DFT results

[a mean-field microkinetic model on RPBE//rev-vdW-DF2 (worse than guessing on published processes)] thermal ALD of rhodium on Rh(111) with RhCl3 as the precursor, followed by O2 and then H2, doses: 10 Pa for 2 s then 100 Pa for 10 s then 100 Pa for 10 s, with 5 s purges (remark: this model missed its lab check; self-limited growth): net Rh deposition per ALD cycle at 100 °C = 0.92 atoms/nm²